Calculated properties

BaLa2MnSeS4 (space group I4/mcm) | DFT (r2SCAN) | crystallographic density D<sub>x</sub> 4.94 g/cm3 | energy relative to competing phases 2 meV per atom | cohesive energy (E<sub>coh</sub>) 5.24 eV per atom
SbTe4 (space group P21/m), (101) surface | r2SCAN+rVV10 | vacuum work function 4.39 eV
InPtSe<sub>3</sub> (space group P-3m1) | rev-vdW-DF2 | volume 23.9 A^3/atom
AgAuZn2 (space group Fm-3m), (111) surface | DFT (r2SCAN) | surface energy per unit area 1.04 J/m^2
ordered Hf<sub>0.5</sub>Ti<sub>0.5</sub>B<sub>2</sub> (space group P6/mmm), (11-24)-oriented surface | DFT (r2SCAN) | vacuum work function 4.12 eV
chalcopyrite CdGeP2 (space group I-42d) | DFT (r2SCAN) | formation energy from the elements -0.17 eV per atom; vs expt.: formation enthalpy -97.2 kJ/mol, or -0.252 eV/atom
DyCu2Si2 (space group I4/mmm) | DFT (r2SCAN) | volume 15.5 A^3/atom
Hf<sub>3</sub>Mg<sub>2</sub>O<sub>8</sub> (space group P4<sub>3</sub>32), (211)-oriented surface | DFT (r2SCAN) | surface energy per unit area 1.62 J/m^2
Y<sub>2</sub>AsTe (space group R-3m), (10-17)-oriented surface | r2SCAN+rVV10 | surface energy per unit area 0.96 J/m^2
Hf<sub>2</sub>Pb<sub>3</sub>S<sub>7</sub> (space group Cmc2<sub>1</sub>) | DFT (r2SCAN) | electronic dielectric permittivity ε<sub>el</sub> (r2SCAN meta-GGA) 9.02
TiNaO<sub>2</sub> (space group Pmmn) | DFT (r2SCAN) | formation energy from the elements -2.66 eV per atom
NiBe3 (space group Fm-3m), spin-orbit: if heavy | linear response in r2SCAN | electron-phonon coupling parameter λ<sub>el</sub>-ph 0.51